Calculated properties

* an O vacancy with added H near the interface of amorphous ZrO2 on amorphous Al2O3, 0.9 Å into the amorphous Al2O3 from interface 1: DFT-r2SCAN (remark: one site in one model; the glass itself may hold the carrier; a nearby site is lower; a lower state of another sort isn't counted; the same calculation in HSE06 missed its lab check) +1/0 CTL referenced to the VBM of amorphous ZrO<sub>2</sub> 3.86 eV
* oxygen vacancy (V_O) close to the interface between amorphous ZrO<sub>2</sub> and amorphous SiO<sub>2</sub>, a-SiO<sub>2</sub> side, 1.4 Å from interface 2, local coordination 2 Si + 1 Zr: HISS (remark: one site in one model; the same calculation in HSE06 missed its lab check) +2/0 CTL referenced to the VBM of amorphous ZrO<sub>2</sub> 4.28 eV